K2AgGeBr5 (space group Cmc2_1, no. 36) was studied in r2SCAN+rVV10 shifted to the HSE06 gap, where its static index of refraction (electronic only) equals 1.99, its electronic dielectric constant equals 3.95, its refractive index n (λ = 589 nm) equals 2.06, its Δn(λ → ∞) equals 0.038, its double refraction for 589 nm light equals 0.046 and its νd equals 18. K3ScSb2 (space group Ibam, no. 72) was studied in r2SCAN+rVV10 shifted to the HSE06 gap, where its static index of refraction (electronic only) equals 2.45, its electronic dielectric constant equals 6.02, its refractive index n (λ = 589 nm) equals 3.28, its Δn(λ → ∞) equals 0.182, its double refraction for 589 nm light equals 0.991 and its direct absorption onset at α = 1 μm⁻¹ equals 2.01 eV. Within r2SCAN+U+rVV10 shifted to the HSE06 gap, MnGe5Cl12 (space group C2/m, no. 12) is found to have a static index of refraction (electronic only) of 2.16, an electronic dielectric constant of 4.68, a refractive index n (λ = 589 nm) of 2.25, a Δn(λ → ∞) of 0.108, a double refraction for 589 nm light of 0.122 and a νd of 18. Within r2SCAN shifted to the HSE06 gap, La6PuO12 (space group R-3, no. 148) is found to have a static index of refraction (electronic only) of 2.02, an electronic dielectric constant of 4.07, a refractive index n (λ = 589 nm) of 2.07, a Δn(λ → ∞) of 0.050, a double refraction for 589 nm light of 0.057 and a νd of 26. Within r2SCAN shifted to the HSE06 gap, antifluorite Li2S (space group Fm-3m) is found to have a static index of refraction (electronic only) of 1.94, an electronic dielectric constant of 3.76, a refractive index n (λ = 589 nm) of 1.99, a νd of 26, a direct absorption onset at α = 1 μm⁻¹ of 5.36 eV and a calculated onset energy in excess of the band gap Eg of 1.02 eV. KTlPuBr6 (space group P-31c, no. 163) was studied in r2SCAN+rVV10 shifted to the HSE06 gap, where its static index of refraction (electronic only) equals 1.96, its electronic dielectric constant equals 3.85, its refractive index n (λ = 589 nm) equals 2.05, its Δn(λ → ∞) equals 0.061, its double refraction for 589 nm light equals 0.234 and its direct absorption onset at α = 1 μm⁻¹ equals 1.70 eV. Ba3MgMo2O9 (space group C2, no. 5) was studied in r2SCAN+U shifted to the HSE06 gap, where its static index of refraction (electronic only) equals 2.36, its electronic dielectric constant equals 5.59, its refractive index n (λ = 589 nm) equals 1.99, its Δn(λ → ∞) equals 0.050, its double refraction for 589 nm light equals 1.349 and its direct absorption onset at α = 1 μm⁻¹ equals 1.83 eV. Within r2SCAN+rVV10 shifted to the HSE06 gap, CsHgPuS3 (space group Cmcm, no. 63) is found to have a static index of refraction (electronic only) of 2.29, an electronic dielectric constant of 5.22, a refractive index n (λ = 589 nm) of 2.49, a Δn(λ → ∞) of 0.224, a double refraction for 589 nm light of 0.382 and a direct absorption onset at α = 1 μm⁻¹ of 2.22 eV. MnSnS4 (space group P2/m, no. 10) was studied in r2SCAN+rVV10 shifted to the HSE06 gap, where its static index of refraction (electronic only) equals 3.20, its electronic dielectric constant equals 10.3, its refractive index n (λ = 589 nm) equals 3.79, its Δn(λ → ∞) equals 0.539, its double refraction for 589 nm light equals 0.765 and its direct absorption onset at α = 1 μm⁻¹ equals 1.45 eV. KCuPu2S4 (space group Cmcm, no. 63) was studied in r2SCAN shifted to the HSE06 gap, where its static index of refraction (electronic only) equals 2.62, its electronic dielectric constant equals 6.85, its refractive index n (λ = 589 nm) equals 3.10, its Δn(λ → ∞) equals 0.208, its double refraction for 589 nm light equals 1.240 and its direct absorption onset at α = 1 μm⁻¹ equals 1.47 eV. Within r2SCAN+rVV10 shifted to the HSE06 gap, K3Tb3HfS8 (space group R-3m, no. 166) is found to have a static index of refraction (electronic only) of 2.21, an electronic dielectric constant of 4.87, a refractive index n (λ = 589 nm) of 2.33, a Δn(λ → ∞) of 0.155, a double refraction for 589 nm light of 0.201 and a νd of 13. BiGaO2S (space group P4mm, no. 99) was studied in r2SCAN shifted to the HSE06 gap, where its static index of refraction (electronic only) equals 2.47, its electronic dielectric constant equals 6.12, its refractive index n (λ = 589 nm) equals 2.59, its Δn(λ → ∞) equals 0.126, its double refraction for 589 nm light equals 0.162 and its direct absorption onset at α = 1 μm⁻¹ equals 3.71 eV. CsSnH (space group P2_1/m, no. 11) was studied in r2SCAN+rVV10 shifted to the HSE06 gap, where its static index of refraction (electronic only) equals 2.71, its electronic dielectric constant equals 7.33, its refractive index n (λ = 589 nm) equals 3.07, its Δn(λ → ∞) equals 0.966, its double refraction for 589 nm light equals 1.449 and its direct absorption onset at α = 1 μm⁻¹ equals 1.29 eV. C11H14N2OS (space group P-1) was studied in r2SCAN+rVV10 shifted to the HSE06 gap, where its static index of refraction (electronic only) equals 1.78, its electronic dielectric constant equals 3.17, its refractive index n (λ = 589 nm) equals 1.83, its Δn(λ → ∞) equals 0.145, its double refraction for 589 nm light equals 0.159 and its νd equals 23. Cs2KHTe (space group P4/mmm, no. 123) was studied in r2SCAN+rVV10 shifted to the HSE06 gap, where its static index of refraction (electronic only) equals 1.99, its electronic dielectric constant equals 3.94, its refractive index n (λ = 589 nm) equals 2.11, its Δn(λ → ∞) equals 0.046, its double refraction for 589 nm light equals 0.072 and its direct absorption onset at α = 1 μm⁻¹ equals 2.90 eV. Zn4Si2O7(OH)2 (space group Cm, no. 8) was studied in r2SCAN shifted to the HSE06 gap, where its static index of refraction (electronic only) equals 1.57, its electronic dielectric constant equals 2.46, its refractive index n (λ = 589 nm) equals 1.58, its Δn(λ → ∞) equals 0.007, its double refraction for 589 nm light equals 0.008 and its νd equals 55. Within r2SCAN+rVV10 shifted to the HSE06 gap, Fr3RhCl6 (space group C2/m) is found to have a static index of refraction (electronic only) of 1.78, an electronic dielectric constant of 3.18, a refractive index n (λ = 589 nm) of 1.82, a Δn(λ → ∞) of 0.013, a double refraction for 589 nm light of 0.016 and a νd of 27. Within r2SCAN+rVV10 shifted to the HSE06 gap, CsAgMgTe2 (space group I-4m2) is found to have a static index of refraction (electronic only) of 2.41, an electronic dielectric constant of 5.82, a refractive index n (λ = 589 nm) of 2.61, a Δn(λ → ∞) of 0.010, a double refraction for 589 nm light of 0.019 and a direct absorption onset at α = 1 μm⁻¹ of 2.63 eV. C12H32Cl2CuN4O8 (space group P-1) was studied in r2SCAN+rVV10 shifted to the HSE06 gap, where its static index of refraction (electronic only) equals 1.58, its electronic dielectric constant equals 2.50, its refractive index n (λ = 589 nm) equals 1.60, its Δn(λ → ∞) equals 0.044, its double refraction for 589 nm light equals 0.054 and its νd equals 54. Within r2SCAN+rVV10 shifted to the HSE06 gap, Cs2KAmCl6 (space group Fm-3m, no. 225) is found to have a static index of refraction (electronic only) of 1.59, an electronic dielectric constant of 2.52, a refractive index n (λ = 589 nm) of 1.60, a νd of 46, a direct absorption onset at α = 1 μm⁻¹ of 3.20 eV and a calculated onset energy in excess of the band gap Eg of 0.10 eV. C14H13NO6Zn (space group P-1, no. 2) was studied in r2SCAN+rVV10 shifted to the HSE06 gap, where its static index of refraction (electronic only) equals 1.80, its electronic dielectric constant equals 3.22, its refractive index n (λ = 589 nm) equals 1.85, its Δn(λ → ∞) equals 0.416, its double refraction for 589 nm light equals 0.486 and its νd equals 18. Within r2SCAN+U shifted to the HSE06 gap, Ba2NiF6 (space group I4/mmm, no. 139) is found to have a static index of refraction (electronic only) of 1.58, an electronic dielectric constant of 2.51, a refractive index n (λ = 589 nm) of 1.60, a Δn(λ → ∞) of 0.006, a double refraction for 589 nm light of 0.007 and a νd of 78. Within r2SCAN+U+rVV10 shifted to the HSE06 gap, CrV2Cl6 (space group P-1, no. 2) is found to have a static index of refraction (electronic only) of 1.84, an electronic dielectric constant of 3.39, a refractive index n (λ = 589 nm) of 1.88, a Δn(λ → ∞) of 0.089, a double refraction for 589 nm light of 0.102 and a νd of 33. C12H8FeN4S2 (space group C2/c, no. 15) was studied in r2SCAN+rVV10 shifted to the HSE06 gap, where its static index of refraction (electronic only) equals 2.06, its electronic dielectric constant equals 4.26, its refractive index n (λ = 589 nm) equals 2.26, its Δn(λ → ∞) equals 0.519, its double refraction for 589 nm light equals 0.688 and its direct absorption onset at α = 1 μm⁻¹ equals 2.45 eV.